Crystal	Space group	System	Theory	Remark	Isotropic ¹⁷⁷Hf hyperfine coupling a [MHz]	Axial ¹⁷⁷Hf hyperfine coupling b (A∥ = a + 2b) [MHz]
HfZrO$_{4}$	Pc	tungsten-lanthanum pair (WHf–LaHf), polar orthorhombic phase, Hf and Zr in alternate (001) planes, charge -1, spin 1, about C1 symmetry, nucleus: Hf with 7 O at 2.04 to 2.24 Å, 3.46 Å from the atom with the most spin	hybrid DFT (HSE06)	hardly checked against measurements for such a metal; the isotropic part lacks core polarization	6.94	0.30